crystal & case & functional & remark & result \\
\hline
SF4 adsorbed on bare Co(0001) & coverage 1.19 per nm², intact & rev-vdW-DF2 & at best metastable, as a reacted form is lower in r2SCAN+rVV10 & min. d(S–Co), adsorbate S to surface Co 2.25 Å \\
SOCl2 adsorbed on the clean Si-Co-Si-terminated CoSi2(111) surface & coverage 0.91 per nm², intact & r²SCAN+rVV10 & at best metastable, as a reacted form is lower in r2SCAN+rVV10 & min. d(S–Co), adsorbate S to surface Co 2.08 Å; largest S-Cl bond length change upon adsorption 0.035 Å; largest S-O bond length change upon adsorption 0.007 Å \\